Calculated properties

1. KBS2 (R-3c), Na substituting for K, 1 in 6: DFT (PBEsol) substitution energy E_sub 0.5 eV
2. (11-20)-oriented ordered InP0.25As0.75 surface (R-3m, #166), 5.9-Å-thick slab: DFT-LDA theoretical bandgap energy 0.0 eV